| crystal | space group | case | theory | remark | result |
|---|---|---|---|---|---|
| GaN, layered hexagonal, buckling suppressed by constraint, In dopant on 8.33% of cation sites | - | clamped to the wurtzite phase's (0001) plane at +2% biaxial strain, one quasi-random Ga44In4N48 cell | HSE06 on r²SCAN+rVV10 geometries | this method missed its lab check | calculated Eg (counting any defect levels) 2.7 eV |
| α-Al2O3 | R-3c | interstitial Rh, charge +2, spin 1/2, about Ci symmetry, nucleus: O with 4 Al at 1.88 to 2.08 Å and 1 Rh at 2.16 Å, 2.16 Å from the atom with the most spin, mean of 2 alike | DD-PBE0 on HSE06 geometries | - | isotropic hyperfine parameter a for ¹⁷O -85.3 MHz; anisotropic part b of the ¹⁷O hyperfine interaction (A∥ = a_iso + 2b) -20.7 MHz; oxygen-17 quadrupole coupling constant (QCC) 1.92 MHz; N↑ − N↓ in the atom's Voronoi cell 0.117 electrons |